second transition state in the aqueous cleavage of the Si-O bond of Si(OH)3-OSi(NH2)3 (a cluster model of silicon oxynitride) by F⁻, 3 further explicit waters, etchant at 1 mol/L, associative path; at this point: Si-O breaks by ωB97M-V/SMD//B3LYP-D4 => Si-O Wiberg bond order (bond to the leaving group) 0.23, intrinsic atomic orbital charge on the central Si 1.92 e, intrinsic atomic orbital charge on the leaving O -1.03 e
second transition state in the aqueous cleavage of the Si-O bond of Si(OH)3-OSi(CH3)3 (a cluster model of a silylated oxide or low-k film) by HF with H3O⁺, 3 further explicit waters, etchant at 1 mol/L, its parts already together, associative path; at this point: H transfer by ωB97M-V/SMD//B3LYP-D4 => Si-O Wiberg bond order (bond to the leaving group) 0.50, intrinsic atomic orbital charge on the central Si 1.94 e, intrinsic atomic orbital charge on the leaving O -0.91 e
the first transition state in the aqueous cleavage of the Si-O bond of SiF3-OSiH3 (a cluster model of SiO2) by H3PO4, no further explicit waters, etchant at 1 mol/L, associative path; at this point: Si-O forms by ωB97M-V/SMD//B3LYP-D4 => Si-O Wiberg bond order (bond to the leaving group) 0.76, intrinsic atomic orbital charge on the central Si 2.07 e, intrinsic atomic orbital charge on the leaving O -1.02 e, Si-O Wiberg bond order (forming bond) 0.24
the second intermediate in the aqueous cleavage of the Si-O bond of Si(OSiH3)3-OH (a cluster model of SiO2) by water (helped by NH3), 3 further explicit waters, etchant at 1 mol/L, associative path; at this point: adduct by ωB97M-V/SMD//B3LYP-D4 => Si-O Wiberg bond order (bond to the leaving group) 0.66, intrinsic atomic orbital charge on the central Si 1.85 e, intrinsic atomic orbital charge on the leaving O -0.87 e
second transition state in the aqueous cleavage of the Si-O bond of Si(CH=CH2)(CH3)2-OSiH3 (a cluster model of a silylated oxide or low-k film) by water (helped by H3PO4), 3 further explicit waters, etchant at 1 mol/L, associative path; at this point: Si-O breaks and 2 H transfers by ωB97M-V/SMD//B3LYP-D4 => Si-O Wiberg bond order (bond to the leaving group) 0.21, intrinsic atomic orbital charge on the central Si 1.49 e, intrinsic atomic orbital charge on the leaving O -0.87 e
the third transition state in the aqueous cleavage of the Si-O bond of SiF3-OHf(OH)3 (a cluster model of a silicate of Hf) by HF with H3O⁺, 3 further explicit waters, etchant at 1 mol/L, its parts already together, associative path; at this point: Si-O forms by ωB97M-V/SMD//B3LYP-D4 => Si-O Wiberg bond order (bond to the leaving group) 0.59, intrinsic atomic orbital charge on the central Si 2.05 e, intrinsic atomic orbital charge on the leaving O -0.83 e, Si-O Wiberg bond order (forming bond) 0.06
third intermediate in the aqueous cleavage of the Si-O bond of Si(OH)F2-OH by water, 3 further explicit waters, in pure water, associative path; at this point: adduct by ωB97M-V/SMD//B3LYP-D4 => Si-O Wiberg bond order (bond to the leaving group) 0.43, intrinsic atomic orbital charge on the central Si 1.98 e, intrinsic atomic orbital charge on the leaving O -0.72 e
first transition state in the aqueous cleavage of the Si-O bond of Si(OH)3-OGe(OH)3 (a cluster model of SiGe's oxide) by H2F3⁻, 3 further explicit waters, etchant at 1 mol/L, associative path; at this point: Si-F forms by ωB97M-V/SMD//B3LYP-D4 => Si-O Wiberg bond order (bond to the leaving group) 0.71, intrinsic atomic orbital charge on the central Si 1.91 e, intrinsic atomic orbital charge on the leaving O -0.98 e, Si-F Wiberg bond order (forming bond) 0.22
second transition state in the aqueous acid hydrolysis of the Si-O bond of SiF3-OSi(OH)3 (a cluster model of SiO2) by H3O⁺, 4 further explicit waters, etchant at 1 mol/L, associative path; at this point: H transfer by ωB97M-V/SMD//B3LYP-D4 => Si-O Wiberg bond order (bond to the leaving group) 0.68, intrinsic atomic orbital charge on the central Si 2.04 e, intrinsic atomic orbital charge on the leaving O -1.03 e
second intermediate in the aqueous cleavage of the Si-O bond of Si(NH2)2(OH)-OSiH3 (a cluster model of silicon oxynitride) by HF with HCl, 3 further explicit waters, etchant at 1 mol/L, its parts already together, associative path; at this point: adduct by ωB97M-V/SMD//B3LYP-D4 => Si-O Wiberg bond order (bond to the leaving group) 0.70, intrinsic atomic orbital charge on the central Si 1.87 e, intrinsic atomic orbital charge on the leaving O -1.02 e, Si-F Wiberg bond order (new bond) 0.52
transition state in the aqueous cleavage of the Si-O bond of Si(C(CH3)3)(CH3)2-OSiH3 (a cluster model of a silylated oxide or low-k film) by HF with H3O⁺, 3 further explicit waters, etchant at 1 mol/L, its parts already together, direct path with no adduct; at this point: Si-F forms, Si-O breaks and 3 H transfers by ωB97M-V/SMD//B3LYP-D4 => Si-O Wiberg bond order (bond to the leaving group) 0.41, intrinsic atomic orbital charge on the central Si 1.48 e, intrinsic atomic orbital charge on the leaving O -0.84 e, Si-F Wiberg bond order (forming bond) 0.21